First-principles data

r²SCAN run on tetragonal platinum chromium tin oxide PtCrSnO₆ (P4₂nm) finished: local magnetic moment on Pt = -0.05 μB, local magnetic moment on Cr = 1.85 μB
r2SCAN+rVV10 run on Sr8RhCu2 (C2/m) finished: local magnetic moment on Rh = 0.04 μB
r²SCAN run on FeNi3 (P-6m2) finished: local magnetic moment on Fe = 2.87 μB; vs expt.: FeNi3 (Cu3Au type (L1_2), Pm-3m): ordered moment = 2.97 μB (for Fe, 298 K, neutron diffraction and magnetization)
r²SCAN run on tetragonal Mn-Ni-Pd compound MnNi₂Pd (P4/mmm) finished: local magnetic moment on Mn = 3.79 μB, local magnetic moment on Ni = 0.78 μB, local magnetic moment on Pd = 0.29 μB
r²SCAN run on Ca2ScNpN4 (P2/m) finished: local magnetic moment on Np = 1.85 μB
r2SCAN+rVV10 run on monoclinic francium americium chloride FrAm₂Cl₈ (C2/m) finished: local magnetic moment on Am = 5.59 μB
r2SCAN+U run on monoclinic Bi₂Cu(SeO₃)₄ (P2₁/c) finished: local magnetic moment on Cu = 0.70 μB
r²SCAN run on orthorhombic Co-In compound Co₅In (Cmmm) finished: local magnetic moment on In = -0.04 μB